DFT results

single Cr atom adsorbed at an A-type, square-microfaceted step of Ir(111) by transition-state theory on r2SCAN+rVV10 (remark: this method missed its lab check on barriers; only a scale, as the barrier is under 3 kT) => adatom jump rate per path on the terrace at 400 °C 1.9e+11 s⁻¹
amorphous Ga-Zn oxide (Ga:Zn = 1:5), Zn atom (bonded to 4 O; 3.18 Å from the defect) at an O vacancy (charge 0; the missing O was bonded to 1 Ga and 2 Zn; nearest metals Ga at 1.5 Å, Zn at 1.5 Å, Zn at 1.8 Å, Ga at 3.1 Å and Zn at 3.2 Å) by r²SCAN (remark: not checked against measurements; a learned potential made the glass; with the core hole its sign may differ) => initial-state ΔBE(Zn 1s) vs. the Zn mean in the defect-free film 0.26 eV, Zn 1s binding energy shift in the initial-state approximation, relative to the same atom without the defect -0.04 eV
clean NiAl(110) surface, ordered monolayer of the alcohol C12H26O (R-OH → RO* + ½ H2, R = dodecyl), Γ = 4.33 molecules nm⁻², 1/cell by rev-vdW-DF2 (remark: this kind of calculation missed its lab check; such tilts were far too large) => inclination of the molecular tails to the surface normal 41 °
CHCHCHC* → CCHCHC* + H* on the Mo/Si-terminated (110) surface of tetragonal MoSi$_2$ by r2SCAN+rVV10//rev-vdW-DF2 (remark: the same calculation in rev-vdW-DF2 missed its lab check) => E$_a$ from the adsorbed reactant 0.81 eV
polar orthorhombic hafnium(IV) oxide (space group Pca2$_1$), substitutional W on the Hf site, M$_{tot}$ = 0 μ_B at q = +2, M$_{tot}$ = 1 μ_B at q = +1 by HISS (remark: from an extrapolated curve; such barriers missed their lab check, and real ones can be far lower) => classical activation energy for electron capture at charge +2, from the CC diagram 1.71 eV
bare ZnO(10$\bar{1}$0) in the wurtzite structure, ordered monolayer of the thiol C11H22S (R-SH → RS* + H*, R = undec-10-enyl, H* on a surface anion), Γ = 4.47 molecules nm⁻², 3/cell by rev-vdW-DF2 (remark: this kind of calculation missed its lab check; such tilts were far too large) => average inclination of the tails to the substrate normal 35.3 °
indium gallium oxide (amorphous, 2 In per 1 Ga), O atom (bonded to 3 In; 2.80 Å from the defect) at an O vacancy holding one H (charge +1; as H on metal; the missing O was bonded to 2 In and 1 Ga; nearest metals In at 1.9 Å, Ga at 2.0 Å, In at 2.5 Å, In at 3.4 Å and In at 3.4 Å) by r²SCAN (remark: not checked against measurements; a learned potential made the glass; without the cell's charged background, about 0.2 eV higher per unit of positive charge; with the core hole its sign may differ) => initial-state ΔBE(O 1s) vs. the O mean in the defect-free film -0.64 eV, O 1s binding energy shift in the initial-state approximation, relative to the same atom without the defect -0.01 eV
antipolar Pbca-HfO$_2$ with 6.25% of the host cations replaced by strontium and 3.12% of the oxygen sites left vacant to compensate, epitaxially strained to the (001) plane of the polar phase at 0% biaxial strain, in its own lowest-energy orientation, single Hf$_{30}$Sr$_2$O$_{62}$ SQS by r²SCAN (remark: not checked against measurements) => ΔE vs. polar Pca21 film -26.7 meV per formula unit
NiCl$_2$(ads) → NiCl(ads) + Cl(ads) on Si-terminated NiSi$_2$(111) at an Cl precoverage of 8.7 nm⁻², 1.15 nm² of surface per periodic cell by harmonic transition-state theory on rev-vdW-DF2 (remark: this method missed its lab check on clean surfaces' barriers; the surface itself rearranges; the layer rearranges into a higher form than its reference, and a lower one may exist; the saddle has no imaginary mode on a rigid slab) => log10 of the reverse rate constant in s⁻¹ at 300 °C, per site at unit coverages 4.5
ligand loss from adsorbed Al(CH$_3$CH(CH$_2$)CH$_3$)3Br to adsorbed Al(CH$_3$CH(CH$_2$)CH$_3$)2Br plus adsorbed CH$_3$CH(CH$_2$)CH$_3$ on D0₂₃ ZrAl$_3$(110) with Al termination by r2SCAN+rVV10//rev-vdW-DF2 (remark: this method puts whole depositions too far uphill) => energy change of the surface reaction, each species adsorbed on its own -0.64 eV
InSb (F-43m) with Ge on 6.25% of the Sb sites (9.0×10²⁰ cm⁻³), periodic array of neutral dopants, at the undoped r2SCAN+rVV10 lattice, no spin-orbit coupling by r²SCAN (remark: the same calculation in HSE06 missed its lab check) => calculated band gap change of the undoped host at the same hole concentration in a jellium background 0.008 eV, optical band gap widening (undoped host, same hole concentration, jellium background) 0.621 eV, m*$_{opt}$ (undoped host + jellium, same hole concentration) 0.404 m₀, unscreened Drude plasma frequency of the pure host with equivalent jellium-compensated hole doping 1.75 eV
o-Hf$_{0.5}$Zr$_{0.5}$O$_2$ (Pca2_1) anion-codoped with N (3.12% of the anion sites) and F (3.12% of the anion sites), zero stress, single Hf$_{16}$Zr$_{16}$O$_{60}$N$_2$F$_2$ SQS, lowest-energy unconstrained switching path found, 32 f.u. reversed by r2SCAN+rVV10 (remark: not checked against measurements) => ferroelectric switching barrier 58.3 meV per formula unit
the reaction Sc(MeCp)3* → Sc(cyclo[C(CH2)CHCHCHCH])(MeCp)2* + H* on Al/Sc-terminated Al3Sc(111) precovered with 15.3 Al per nm², 2.03 nm² cell by optB88-vdW//rev-vdW-DF2 (remark: the same calculation in rev-vdW-DF2 missed its lab check on clean surfaces' barriers; the surface itself rearranges; it binds differently on the clean surface) => E$_{TS}$(covered) − E$_{TS}$(clean), both relative to the gas phase -0.13 eV
Si$_{52}$N$_{56}$H$_{16}$ supercell representing Si-rich amorphous SiN:H with 13 at% H, reaction Si-H + HCl → Si-Cl + H2 of one molecule with one Si-H bond, average of 3 typical bonds by r2SCAN on r2SCAN+rVV10 geometries (remark: the same calculation in r2SCAN+rVV10 missed its lab check on reaction energies; the glass is a bond-switching model; many such bonds gave no path) => reaction energy (relative to the gas-phase molecule and pristine glass, by-product in the gas phase, negative if exothermic) -0.27 eV
diamond cubic elemental silicon (space group Fd$\bar{3}$m), substitutional C atom complexed with a substitutional In atom, charge 0, spin 1/2, about Cs symmetry, nucleus: Si with 4 Si at 2.36 Å, 3.78 Å from the atom with the most spin, mean of 2 alike, the lower in isotropic coupling's size of 2 such by r2SCAN on HSE06 geometries (remark: the cell is far too small for this state) => site spin magnetisation (Voronoi-cell integration) 0.012 electrons
CrF3(01-12) at its fivefold site, reaction Cr* + 3 F* + SiCl4(g) → Cr vacancy + CrF2Cl(g) + SiFCl3(g) at a top Cr atom (originally bonded to 5 F), 1.27 nm² cell by RPBE//r2SCAN+rVV10 (remark: r2SCAN+rVV10 missed its lab check on which materials etch; includes a rearrangement of the surface) => ΔE$_{rxn}$ per atom removed (overall reaction) 2.51 eV
acetic acid adsorbed on bare amorphous Al2O3, coverage 0.90 per nm², reacted: split into C2H3O2 (on Al) and H (on O), 1 O-H bond opened by ωB97M-V//r2SCAN+rVV10 (remark: not checked against measurements; one small patch, and a learned potential made the glass; other products may be lower) => energy change on reactive adsorption of the gas-phase molecule (negative if exothermic) -2.37 eV
reaction MoCp(CO)2(NO)* → MoCp(CO)(NO)* + CO* on Mo(110) precovered with 6.8 O per nm², 1.75 nm² of surface per periodic cell by harmonic transition-state theory on rev-vdW-DF2 (remark: this method missed its lab check on clean surfaces' barriers; an adsorbed state may be short-lived; the barrier may be too high, as the path starts above the reactants' lowest state; may be too fast, as any rise to the separated fragments isn't counted) => lg(k$_{fwd}$/s⁻¹) at 200 °C 3.8, lg(k$_{fwd}$/s⁻¹) at 300 °C 5.5, lg(k$_{fwd}$/s⁻¹) at 400 °C 6.7
gas-phase oxidative addition TaHCp2 + CH3OH → TaH2(CH3O)Cp2 by r2SCAN-D4//ωB97X-D3(BJ) (remark: the same calculation in ωB97M-V missed its lab check on activation energies; strong spin-orbit coupling is left out) => enthalpy of the singlet transition state relative to the separated reactants at 298 K -17.3 kJ/mol
(2×1) Si$_{0.5}$Ge$_{0.5}$(100) with one fluorine atom chemisorbed on each atom of the surface dimers, etch step (*Ge)(*Si)(*SiF)GeF + HF(g) → (*Si)(*SiF)GeF2 + *GeH (HF breaking the Ge-Ge back bond), reactive Ge (initial bond lengths to F, Si, Si, Ge of 1.75, 2.40, 2.47, 2.43 Å), scission of the 2.43 Å bond, 1.22 nm² supercell by HSE06-D3(BJ)//r2SCAN+rVV10 (remark: not checked against measurements; one random arrangement of the alloy) => initial-state adsorption energy E$_{ad}$ (negative for binding) -0.46 eV, energy of the product state with respect to the non-interacting reactants 0.44 eV
O vacancy close to the interface between SiO$_2$ and 4H-SiC(1$\bar{1}$00), a-SiO$_2$ side, 1.3 Å from interface 1, site with 2 Si nearest neighbors by HISS (remark: one site in one model; its rebonding leaves an atom further out short of a bond; not converged with the cell's size; the same calculation in HSE06 missed its lab check) => thermodynamic transition level ε(+2/0) relative to the 4H-SiC valence band maximum 0.04 eV
isolated Zr adatom on single-layer MoSe$_2$ by GGA-PBEsol (remark: the same calculation in r2SCAN+rVV10 missed its lab check on barriers; a closer site of lower spin may have been missed; the adatom is metastable, as it's lower once it enters or rearranges the surface) => activation energy for adatom hopping along the easiest direction 0.673 eV
Rh(C2H4)2Cp adsorbed on Rh(100) by rev-vdW-DF2 (remark: this method missed its lab check; an adsorbate's ring lies on the surface, and has nearly left its metal; some starts fell apart, so it may be short-lived) => formation energy (against Rh(C2H4)2Cp(g)) -3.41 eV, formation energy relative to Rh(s), CH$_4$(g) and H$_2$(g) 6.99 eV
(OH + H)/Ge(100)-(2×1) (one pair per dimer, all OH on one side of the row), O atom (in C9H21O3Ti; bonded to C and Ti; one of 3 alike) of the adsorbed product of the step O-H* + Ti(OiPr)4 → O-Ti(OiPr)3* + iPrOH, 0.78 nm⁻² coverage by r2SCAN on r2SCAN+rVV10 geometries (remark: the product may have lower forms) => net Bader charge of the oxygen atom in the ground state -1.17 e, Bader atomic charge q(O) in the core-hole final state, hole charge counted -0.70 e, core-hole-induced increase in the adsorbate's Bader electron count (overestimates CT) 0.18, peak-to-peak variation of the initial-state oxygen 1s shift among like atoms 0.12 eV
zinc-blende gallium monoarsenide, substitutional O on the As site complexed with substitutional Si on the Ga site, charge +1, spin 1/2, about C1 symmetry, nucleus: Ga with 3 As at 2.45 to 2.48 Å, with the most spin by HSE (remark: this charge is never the stable one; the isotropic part lacks core polarization) => gallium-69 hyperfine parameter along the principal axis of weakest coupling 1648 MHz, intermediate-magnitude principal value of the ⁶⁹Ga hyperfine tensor 1651 MHz, principal value of A(⁶⁹Ga) with the greatest magnitude 1877 MHz
amorphous InGaZnO_x (In/Ga/Zn molar ratio 1/4/1), Ga atom (bonded to 5 O; 2.45 Å from the defect) at interstitial H (charge -1; as a hydroxyl; nearest metals Ga at 2.3 Å, Ga at 2.5 Å, Ga at 2.5 Å, Ga at 2.9 Å and In at 3.3 Å) by r²SCAN (remark: such values missed their lab check; a learned potential made the glass; metals trap two of the electrons, and in HSE06 such forms are almost never as stable as charge +1; includes a lasting rearrangement of the glass; the sign means little, as η is near 1) => C_Q(⁷¹Ga) -23.3 MHz, EFG asymmetry parameter η 0.98
fragmentation of surface-bound SiH$_3$N(CH$_3$)$_2$ into N(CH$_3$)$_2$ and SiH$_3$ adsorbates on Si-terminated TaSi$_2$(10$\bar{1}$2) after preadsorption of 7.9 × 10¹⁴ Br atoms/cm², 1.53 nm² of surface per periodic cell by harmonic transition-state theory on r2SCAN+rVV10//rev-vdW-DF2 (remark: the same calculation in rev-vdW-DF2 missed its lab check on clean surfaces' barriers; the surface itself rearranges; an adsorbed state may be short-lived; it may split as it lands; the layer has a lower arrangement that the search missed; the saddle has no imaginary mode on a rigid slab; the layer rearranges into a higher form than its reference, and a lower one may exist; may include a further rebuilding of the surface; a lower path, on which other bonds change too, may exist; may be too fast, as any rise to the separated fragments isn't counted) => lg(k$_{fwd}$/s⁻¹) at 200 °C -29.9, lg(k$_{fwd}$/s⁻¹) at 300 °C -23.1, lg(k$_{fwd}$/s⁻¹) at 400 °C -18.4
substitutionally Ce-doped MgZnO$_2$ (Pmc21, 6.25% of Zn sites, 1.3×10²¹ cm⁻³), ordered-alloy model without spin-orbit coupling, periodic arrangement of neutral dopant atoms, undoped bulk r2SCAN cell dimensions by r²SCAN (remark: the same calculation in HSE06 missed its lab check; dopant states pin the Fermi level, so the carrier count is an estimate) => Burstein–Moss shift ΔE$_{BM}$ (undoped host, rigid bands, same electron concentration) 1.018 eV, optical effective mass of the undoped host in the rigid-band approximation at the same electron concentration 0.488 m₀, unscreened plasma energy E$_p$ for an equal density of conduction electrons in the frozen band structure of the undoped crystal 1.78 eV
isolated bromine adatom on an unsupported 2H-MoTe$_2$ monolayer by HSE (remark: a further charge may be stable) => most stable charge state for E$_F$ at midgap -1 e, maximum stable charge state 1 e, most negative thermodynamically stable charge -1 e
tetragonal (P42/nmc) ZrO2 with Al on 12.5% of the cation sites and compensating vacancies on 3.12% of the O sites, clamped to the polar phase's (111) plane at 0% biaxial strain, in its own lowest orientation, one quasi-random Zr28Al4O62 cell by GGA-PBEsol (remark: the same calculation in r2SCAN+rVV10 missed its lab check; the polar phase is strongly distorted; the tetragonal cell is distorted, and is tetragonal only on average) => ΔE vs. polar Pca21 film -28.4 meV per formula unit
a-Si$_2$N$_2$O terminated by NH$_2$ (1.7 nm⁻²), OH (3.4 nm⁻²) and NH (3.4 nm⁻²), surface Si atom (bonded to 3 O, and to O of the adsorbate; 1.9 Å below the adsorbate-free surface's top heavy atom) beside reacted CF3COOH (inserted into a surface Si-N bond), 0.85 nm⁻² coverage by HSE06 ΔSCF on r2SCAN+rVV10 geometries (remark: its lab check passed, but had no case like this; one small patch, and a learned potential made the glass; the surface is metastable, as it has a lower form; other products may be lower) => Si 2p3/2 core-level binding energy (CLBE, from the surface's pre-adsorption vacuum level, aligned to one measured peak) 107.56 eV, Si 2p3/2 binding energy shift relative to the substrate peak 0.86 eV
w-aluminium nitride, substitutional Sb on the N site, charge +1, spin 1/2, about C3v symmetry, nucleus: Al with 4 N at 1.87 to 2.12 Å, 1 Sb at 2.55 Å and 3 Al at 2.61 Å, 2.55 Å from the atom with the most spin by PBEsol on HSE06 geometries (remark: the isotropic part lacks core polarization) => isotropic component of the aluminum-27 hyperfine interaction -9.40 MHz, ²⁷Al anisotropic hyperfine constant b (A∥ = a + 2b) 7.51 MHz